Calculated properties

Q: What does PBEsol+U+V give for FeHfF6 (P-1)?
A: The d share of the valence-band top by PBEsol+U+V is 85 %, the mean U by linear response is 7.13 eV and the mean V to the ligands by linear response is 1.20 eV.

Q: What does PBEsol+U+V give for Li3FeIn2O6 (#12)?
A: The d share of the valence-band top by PBEsol+U+V is 11 %, the mean U by linear response is 5.61 eV and the mean V to the ligands by linear response is 0.72 eV.

Task: estimate the PBEsol+U+V result for LiFeAlF6 (#5).
Answer: d share of the valence-band top by PBEsol+U+V 86 %, mean U by linear response 6.71 eV and mean V to the ligands by linear response 1.18 eV

Task: estimate the PBEsol+U+V result for K2Fe(CO3)2 (C2/m).
Answer: d share of the valence-band top by PBEsol+U+V 0.0 %, mean U by linear response 7.92 eV and mean V to the ligands by linear response 1.37 eV

Q: What does PBEsol+U+V give for He2FeSiF6 (I4/mmm)?
A: The d share of the valence-band top by PBEsol+U+V is 67 %, the mean U by linear response is 7.83 eV and the mean V to the ligands by linear response is 1.82 eV.

Task: estimate the PBEsol+U+V result for CaMgFeF6 (#149).
Answer: d share of the valence-band top by PBEsol+U+V 87 %, mean U by linear response 6.23 eV and mean V to the ligands by linear response 1.33 eV

Task: estimate the PBEsol+U+V result for O3-NaCrO2.
Answer: d share of the valence-band top by PBEsol+U+V 19 %, mean U by linear response 6.27 eV and mean V to the ligands by linear response 0.95 eV

Q: What does PBEsol+U+V give for K3FeF6 (Fm-3m)?
A: The d share of the valence-band top by PBEsol+U+V is 27 %, the mean U by linear response is 4.67 eV and the mean V to the ligands by linear response is 1.50 eV.